Computed values

- Ge (germanium), substitutional niobium atom, neutral charge state, 1 unpaired electron, off-site Nb, resembling a vacancy–interstitial pair: HSE06 (remark: rough, as its electronic state depends on the k-points) on-site IFC of Nb (softest axis) 11.3 eV/Å², Nb self-force constant in the principal direction of intermediate stiffness 12.1 eV/Å², on-site spring constant k_max of niobium in the direction of greatest stiffness 16.6 eV/Å²
- amorphous indium gallium zinc oxide with an atomic ratio of In:Ga:Zn = 2:3:1, In atom (bonded to 6 O at 2.05 to 2.36 Å), non-defective cell, melt-quench realization 7: r2SCAN (remark: such values missed their lab check, which had only other elements; a learned potential made the glass) C_Q (e²qQ/h) of ¹¹⁵In 280 MHz, asymmetry parameter of the nuclear quadrupole interaction 0.86
- zircon-type ZrSiO4, oxygen-site vacancy neighboring a hydrogen interstitial defect, charge 0, spin 1/2, about Cs symmetry, nucleus: Zr with 7 O at 2.09 to 2.30 Å and 1 H at 2.36 Å, 3.76 Å from the atom with the most spin: DD-PBE0 on HSE06 geometries (remark: not checked against measurements; this charge is never the stable one) ⁹¹Zr quadrupole coupling constant CQ -43.9 MHz
- clean (111) surface of platinum, surface Pt atom (bonded to 9 Pt, and to Hf of the adsorbate; 0.1 Å above the adsorbate-free surface's top heavy atom; one of 2 alike) beside the adsorbed product of the step Hf(NMe2)4 → Hf(NMe2)3* + NMe2*, adsorbate coverage of 0.94 per nm²: PBEsol ΔSCF on r²SCAN+rVV10 geometries (remark: its lab check passed, but had no case like this; the program warned about the relaxation's electronic state; the product may have lower forms) Pt 4f7/2 core-level binding energy (CLBE, Fermi-level reference, aligned to one measured peak) 70.95 eV, ΔBE(Pt 4f7/2) vs. the substrate peak -0.12 eV
- reaction Rh(MeCp)(chd)* → Rh(cyclo[C(CH2)CHCHCHCH])(chd)* + H* on Rh(211) precovered with 7.3 CO per nm², 1.78 nm² cell, chd: 1,3-cyclohexadiene: harmonic transition-state theory on rev-vdW-DF2 (remark: this method missed its lab check on clean surfaces' barriers; the barrier may be too high, as the path starts above the reactants' lowest state; may be too fast, as any rise to the separated fragments isn't counted) log10 of the forward rate constant in s⁻¹ at 200 °C 9.7, log10 of the forward rate constant in s⁻¹ at 300 °C 10.1, log10 of the forward rate constant in s⁻¹ at 400 °C 10.4, decadic logarithm of the reactive sticking coefficient at 300 °C in the absence of blocking by the layer 0.0
- C diffusion along the Σ11 (332)[1-10] symmetric tilt grain boundary in bcc Mo: RPBE (remark: the same calculation in r2SCAN missed its lab check) activation enthalpy of diffusion in the [1-10] direction, including any defect formation enthalpy 2.03 eV, activation enthalpy of diffusion in the [11-3] direction, including any defect formation enthalpy 1.18 eV, change in diffusion activation energy from bulk to boundary (direction of lowest activation energy) -0.06 eV, Qgb − Qv + E_seg (minimum over directions, E_seg < 0 for segregation) -2.04 eV
- gaseous Cu(PMe3), name: (trimethylphosphine)copper: binary-encounter-Bethe (BEB) theory on G0W0 levels//ωB97X-D3(BJ) (remark: not checked against measurements) kiz (Maxwellian, Te = 2 eV) 3.3e-15 m³/s, kiz (Maxwellian, Te = 3 eV) 1.2e-14 m³/s, kiz (Maxwellian, Te = 5 eV) 4.2e-14 m³/s, kiz (Maxwellian, Te = 10 eV) 1.5e-13 m³/s
- H3O⁺-mediated In–As bond hydrolysis in In(OH)2(H2O)–AsH2 (InAs cluster model) in aqueous solution, etchant 1 mol dm⁻³, 1 additional explicit solvent water, hydrolytic cleavage: ωB97M-V/SMD//B3LYP-D4 (remark: this method missed its lab check; the metal has fewer neighbors than in many solids, so may react far more easily than its film; the metal may hold too few waters; with so few waters the barrier may be far off; ωB97M-V's barriers on metals are below measured ones) ΔG‡ at 25 °C (maximum rise in G from the reactants or any prior minimum) 115.9 kJ/mol, log10 of the Eyring rate constant per bond (s⁻¹) at 25 °C and 1 M etchant -7.5